First-principles data

According to r²SCAN, Pb solute at the Σ9(221)[1-10] STGB in fcc Al (one solute atom per 0.96 nm²) (remark: not checked against measurements) has a free-surface segregation energy, ΔE_seg^FS, relative to substitutional solute in bulk Al, with the solute where cleavage leaves it (negative = segregation favored) of -1.93 eV.